r²SCAN+rVV10 gives the reaction SnH2* → SnH* + H* (decomposition of an adsorbed fragment; the group's H moves to a surface Ge atom that is two bonds from its site) bridging the two atoms of one dimer (Ge and Ge) on otherwise clean Si(001)-2×1, with its top layer of Ge (2.36 nm² cell) (remark: this method missed its lab check on barriers) an activation barrier of 0.50 eV and a reverse barrier of 0.99 eV. ωB97M-V//r²SCAN+rVV10 predicts that the ligand transfer F* + SnCl4 → Cl* + SnFCl3, which hands Cl to a top Sc atom (originally bonded to 5 F) on ScF3(100) at its fivefold site (1.62 nm² cell) (remark: r2SCAN+rVV10 missed its lab check on barriers; no saddle was found) has an activation barrier (from the adsorbed state) of 1.99 eV and an overall barrier (largest rise from any state to a later one, desorption included) of 1.99 eV. r²SCAN+rVV10 gives the reaction H2S → SH* + H* (dissociative adsorption) on W(110) with a 0.5 ML p(2×1) O overlayer in threefold hollow sites (lateral cell area of 1.13 nm²) (remark: this method missed its lab check on barriers) an activation barrier (from the adsorbed state) of 0.20 eV, a transition-state energy (relative to the separated reactants) of -0.57 eV and a reverse barrier of 1.55 eV. rev-vdW-DF2//r²SCAN+rVV10 predicts that the reaction N-GaMe2* + N2H4 → N-GaMe(NHNH2)* + CH4 (co-reactant's ligand exchange; following N-H* + GaMe3 → N-GaMe2* + CH4; the grafted Ga is bonded to one N and one NH2 of the surface) on GaN(10-10), with one NH2 on each top Ga and one H on each top N (0.99 nm² cell) (remark: r2SCAN+rVV10 missed its lab check on barriers) has an activation barrier (from the adsorbed state) of 1.84 eV, a transition-state energy (relative to the separated reactants) of 1.28 eV, a reverse barrier (from the adsorbed products) of 2.20 eV and an overall barrier (largest rise from any state to a later one, desorption included) of 1.84 eV. r²SCAN+rVV10 predicts that the reaction Mg-O-H* + GaMe3 → Mg-O-GaMe2* + CH4 (next cycle's ligand exchange; following O-H* + MgCp2 → O-Mg(C5H5)* + CpH and then O-Mg(C5H5)* + H2O → O-Mg(OH)* + CpH; the grafted Mg is bonded to two O and one OH of the surface) on hydroxylated α-cristobalite SiO<sub>2</sub>(101) (single silanols, 4.9 OH/nm²) (lateral cell size 1.63 nm²) (remark: this method missed its lab check on barriers; a higher saddle may lie on the way; the starting surface has a lower form) has an activation barrier (from the adsorbed state) of 1.32 eV, a transition-state energy (relative to the separated reactants) of 0.01 eV and a reverse barrier (from the adsorbed products) of 1.36 eV. RPBE//r²SCAN+rVV10 predicts that the etch step (*Br)2(*PH)GaBr → the surface without it + GaBr3(g) (GaBr3 leaving; once the site has reacted with 3 HBr) on bare GaP(110) (1.25 nm² cell) (remark: not checked against measurements; no saddle was found) has an activation barrier of 0.29 eV. rev-vdW-DF2//r²SCAN+rVV10 predicts that the reaction N-Ta(NMe2)4* + N2H4 → N-Ta(NMe2)3(NHNH2)* + HNMe2 (co-reactant's ligand exchange; following N-H* + Ta(NMe2)5 → N-Ta(NMe2)4* + HNMe2; the grafted Ta is bonded to one NH of the surface) on β-Si3N4(0001) with 6.0 NH2 and 6.0 NH per nm² (1.50 nm² cell) (remark: r2SCAN+rVV10 missed its lab check on barriers; a higher saddle may lie on the way) has an activation barrier (from the adsorbed state) of 1.25 eV, a transition-state energy (relative to the separated reactants) of 0.75 eV, a reverse barrier (from the adsorbed products) of 0.41 eV and an overall barrier (largest rise from any state to a later one, desorption included) of 1.25 eV. RPBE//r²SCAN+rVV10 predicts that the reaction O-BCl2* + H2O → O-BCl(OH)* + HCl (co-reactant's ligand exchange; following O-H* + BCl3 → O-BCl2* + HCl; the grafted B is bonded to two O of the surface) on hydroxylated m-HfO<sub>2</sub>(-111) (2.3 terminal OH nm⁻², 2.3 bridging OH nm⁻²) (lateral cell size 1.31 nm²) (remark: r2SCAN+rVV10 missed its lab check on barriers; the barrier may be largely the molecule's release from another site; the reference surface relaxed to a lower form) has an activation barrier (from the adsorbed state) of 1.22 eV and a transition-state energy (relative to the separated reactants) of 0.57 eV. r²SCAN+rVV10 gives the etch step *Sn + *OH + HCl(g) → *Sn-Cl + H2O(g) (HCl turning OH into H2O; once the site has reacted with 1 HCl) on clean (110) face of SnO<sub>2</sub> in the tetragonal rutile structure (1.29 nm² slab model) (remark: not checked against measurements; no saddle was found; sensitive to the slab's thickness) an activation barrier (from the start of the path) of 0.00 eV. RPBE//r²SCAN+rVV10 gives the reaction O-H* + Ti(NMe2)4 → O-Ti(NMe2)3* + HNMe2 (first ligand exchange) on hydroxylated bixbyite In<sub>2</sub>O<sub>3</sub>(111) with 3.4×10¹⁴ cm⁻² bridging OH groups (lateral cell area of 1.78 nm²) (remark: r2SCAN+rVV10 missed its lab check on barriers; a barrierless path may exist; a lower path may exist; other bonds change too) an activation barrier (from the adsorbed state) of -0.06 eV, a transition-state energy (relative to the separated reactants) of 1.40 eV, a reverse barrier (from the adsorbed products) of 1.20 eV and an overall barrier (largest rise from any state to a later one, desorption included) of 1.46 eV. HSE06-D3(BJ)//r²SCAN+rVV10 with a ωB97M-V cluster correction predicts that the etch step (*C)3Si• + CH3F(g) → (*C)3SiF + CH3(g) (the dangling bond taking F from CH3F) on 4H-SiC(0001), with one H on each top Si atom (0.98 nm² cell) (remark: r2SCAN+rVV10 missed its lab check on barriers; a barrierless path may exist; on the hexagonally stacked one of this polytype's two terraces; semilocal DFT tends to lower or remove radicals' barriers) has an activation barrier (from the adsorbed state) of 0.72 eV, a transition-state energy (relative to the separated reactants) of 0.61 eV and a reverse barrier (from the adsorbed products) of 2.62 eV. rev-vdW-DF2//r²SCAN+rVV10 gives the reaction C2H5* → H* + C2H4(g) (β-hydride elimination; the group's β H atom goes to a surface Al atom that is two bonds from its site) at two neighbouring top atoms (Al-C2H5 and Al-H) on H/AlN(0001), with the reaction site excluded from the H coverage (H-covered to 0.75 monolayer, 1.00 nm² periodic surface cell) (remark: not checked against measurements) an activation barrier of 0.92 eV, a reverse barrier (from the adsorbed products) of 0.02 eV and an overall barrier (largest rise from any state to a later one, desorption included) of 1.87 eV.